Q: What does r2SCAN give for Sn₅BaRb₁₂I₁₂ in P3m1, no. 156 (wavelength: 555, thickness: 200)?
A: The a* value is 0.00, the CIELAB yellow-blue coordinate b* is 21, the C* value in CIELAB colour space is 21, the solar absorptivity of a planar surface is 69 %, the visible light transmittance of a film 200 nm thick is 4 % and the width of the photon-energy range with indefinite permittivity is 0.06 eV.

Q: What does r2SCAN give for LiHfS2 in P63/mmc (wavelength: 633, thickness: 10)?
A: The a* value is -7, the CIELAB yellow-blue coordinate b* is -3, the C* value in CIELAB colour space is 8, the solar absorptivity of a planar surface is 70 %, the visible light transmittance of a film 10 nm thick is 72 % and the width of the photon-energy range with indefinite permittivity is 0.71 eV.

Task: estimate the PBEsol result for ZrHfCaN₃ in P3m1, no. 156 (wavelength: 555, thickness: 200).
Answer: a* value 10, CIELAB yellow-blue coordinate b* 8, C* value in CIELAB colour space 13, solar absorptivity of a planar surface 54 %, visible light transmittance of a film 200 nm thick 2 % and width of the photon-energy range with indefinite permittivity 0.43 eV

Q: What does r2SCAN give for Zr₃CrSc₃MgN₈ in R3̄m, no. 166 (wavelength: 633, thickness: 10)?
A: The a* value is -1, the CIELAB yellow-blue coordinate b* is -17, the C* value in CIELAB colour space is 17, the solar absorptivity of a planar surface is 58 % and the visible light transmittance of a film 10 nm thick is 84 %.